Calculated properties

MgRhZn (space group Pm) by HISS => density of states within about 0.2 eV of the Fermi energy 0.258 states/eV per atom
Ag2CdTiTe4 (space group I-42m) by HSE06 (remark: doubtful) => average electron effective mass 0.80 m_e
Hf2CrMn3 (space group R-3m) by MACE-MPA-0 (machine-learned potential) => formation enthalpy -0.28 eV atom⁻¹
Zr2PdBi3 (space group P-4m2) by MS-PBEl => density of states within about 0.2 eV of the Fermi energy 0.601 states/eV per atom
ZnAlBO4 (space group I-4) by PBEsol => mean atomic volume 10.1 Å³/atom
In2GaN3 (space group P3m1) by PBEsol (remark: doubtful: two programs disagree under PBEsol) => formation enthalpy -0.12 eV atom⁻¹
Na3Ag2AuF6 (space group C2/m), (001) biaxial strain, ε = -0.8% by MS-PBEl => energy relative to the unstrained structure 0.534 meV atom⁻¹, mean in-plane stress (negative in compression) -0.300 GPa
Na2AuCoO4 (space group Cm), +1.5% biaxial strain in the (100) plane, other dimensions held by HSE06 => mean nearest-neighbour (NN) spacing 1.987 Å, minimum first-shell distance around Na 2.347 Å, longest Na bond length in the first coordination shell 2.655 Å
Sc4Sb3Se (space group Pm-3m) by SevenNet-l3i5 (machine-learned potential) => mean atomic volume 24.3 Å³/atom
NbMo3CN (space group Imm2) by r2SCAN => theoretical density 9.073 g/cc, mean nearest-neighbour (NN) spacing 2.107 Å, a 4.298 Å, cell length b 4.314 Å, lattice parameter c 8.031 Å, average Nb-site bond length (3 nearest neighbors) 2.152 Å
AlB2-type titanium diboride by r2SCAN => a 3.027 Å, lattice parameter c 3.229 Å, theoretical density 4.504 g/cc, mean nearest-neighbour (NN) spacing 1.958 Å, mean interatomic distance between titanium and its 12 nearest neighbouring atoms 2.379 Å [measured: a = 3.03, c = 3.22 Å (hexagonal), density 4.5 g/cm³ (hexagonal, hP3)]
RhCuAl6 (space group P4/mmm) by MACE-MPA-0 (machine-learned potential) => mean atomic volume 14.6 Å³/atom